First-principles data

monoclinic HfO2 (#14), Co in an interstitial position (Co_i), charge -1 by r²SCAN (remark: such values missed their lab check) => initial-state O 1s binding-energy shift from the perfect crystal (one atom 1.9 Å from the defect's centre, the lower in value of 2 sorts there) 0.49 eV, initial-state O 1s binding-energy shift from the perfect crystal (one atom 1.9 Å from the defect's centre, the higher in value of 2 sorts there) 0.58 eV, initial-state O 1s binding-energy shift from the perfect crystal (one atom 2.0 Å from the defect's centre) 0.33 eV, initial-state O 1s binding-energy shift from the perfect crystal (one atom 2.3 Å from the defect's centre) -0.05 eV, initial-state O 1s binding-energy shift from the perfect crystal (one atom 2.9 Å from the defect's centre, the lower in value of 2 sorts there) -0.51 eV, initial-state O 1s binding-energy shift from the perfect crystal (mean over 2 atoms 2.9 Å from the defect's centre, the higher in value of 2 sorts there) -0.18 eV